DFT results

PBEsol on rescaled r2SCAN geometries gives C trapped at a vacancy of Al in Ti2AlN (space group P63/mmc) (C next to 3 Ti and 2 Al) (remark: not checked against measurements; the lowest interstitial has a host atom off its site, which may take a high barrier to reach; in the undisturbed crystal it would dissolve less, bind to vacancies more strongly and perhaps move faster; a site further from the vacancy may bind it more) a binding energy of interstitial C to the vacancy (positive if they attract, without zero-point energy) of -0.01 eV and a binding energy of interstitial C to the vacancy (positive if they attract, with zero-point energy from r2SCAN) of 0.03 eV.

PBEsol on rescaled r2SCAN geometries predicts that the V_Al–C complex in tetragonal Ru2Al3 (space group I4/mmm) (most favorable of the nonequivalent Al sites, C surrounded by 4 Ru and 1 Al atoms) (remark: not checked against measurements) has a binding energy of interstitial C to the vacancy (positive if they attract, without zero-point energy) of 2.26 eV and a binding energy of interstitial C to the vacancy (positive if they attract, with zero-point energy from r2SCAN) of 2.27 eV.

r2SCAN+rVV10 on rescaled r2SCAN geometries gives the V_Si–C complex in hexagonal NbSi2 (space group P6222) (C in 3-fold Si coordination) (remark: not checked against measurements) a binding energy of interstitial C to the vacancy (positive if they attract, without zero-point energy) of 1.87 eV and a binding energy of interstitial C to the vacancy (positive if they attract, with zero-point energy from r2SCAN) of 1.86 eV.